When rhombohedral LuKO2(10-17) (R-3m) is calculated with r²SCAN+rVV10, the surface energy is 0.96 J/m2.